compound & symmetry & case & theory & electron-phonon coupling λ \\
\hline
Y2NiBeSi2 & Pmm2 & spin-orbit: if heavy & linear response in r²SCAN & 0.34 \\
HoYRu$_2$B$_4$ & Amm2 & - & linear response in r²SCAN & 0.89 \\
ScTi$_4$N$_5$ & I4/mmm & - & linear response in PBEsol & 0.67 \\
ZrB12 & Fm-3m & - & linear response in r²SCAN & 0.70 \\
Mo$_2$B & I4/m & spin-orbit: if heavy & linear response in r²SCAN & 0.74 \\
Y$_2$NbRu$_2$ & C2/c & - & linear response in r²SCAN & 0.62 \\
Sc$_4$TiTaMo$_4$C$_{10}$ & R$\bar{3}$m & - & linear response in r²SCAN & 1.39 \\
HoScRu$_2$B$_4$ & Pmn2$_1$ & - & linear response in r²SCAN & 1.04 \\
Ir5Si3 & R-3m & - & linear response in r²SCAN & 0.28 \\
HfZr$_5$N$_6$ & C2/m & - & linear response in r²SCAN & 0.83 \\
ScNb$_4$C$_4$N & I4/mmm & spin-orbit: if heavy & linear response in r²SCAN & 0.90 \\
LiTb$_3$Ir$_2$ & P$\bar{3}$m1 & - & linear response in r²SCAN & 0.26 \\
Sc$_4$O$_3$N & Pm$\bar{3}$m & - & linear response in r²SCAN & 0.56 \\
Ti$_3$NbN$_4$ & R$\bar{3}$m & - & linear response in r²SCAN & 0.53 \\
Zr$_4$BN$_3$ & Pm$\bar{3}$m & - & linear response in r²SCAN & 0.61 \\
Nb$_6$InSi & F4$_1$32 & - & linear response in PBEsol & 1.71 \\